According to r2SCAN+rVV10, a surface Ga atom (bonded to H and 3 N; level with the surface's top heavy atom; one of 9 alike) of GaN(0001), with H on three in four of the top Ga atoms (remark: the slab has an unscreened polarization field) has a length of the Ga–H bond of 1.55 Å, a distance from Ga to its nearest bonded N neighbour of 1.96 Å and a maximum bond distance r_max(Ga–N) of 1.99 Å.

According to r2SCAN+rVV10, a surface Ga atom (bonded to H and 3 O; 1.9 Å below the adsorbate-free surface's top heavy atom) beside reacted trisilylamine (split into H8NSi3 (on O and Zn) and H (on Ga)) on bare amorphous InGaZnO4 substrate (adsorption density 0.86 nm⁻²) (remark: one small patch, and a learned potential made the glass; other products may be lower) has a length of the Ga–H bond of 1.53 Å, a distance from Ga to its nearest bonded O neighbour of 1.84 Å and a maximum bond distance r_max(Ga–O) of 1.91 Å.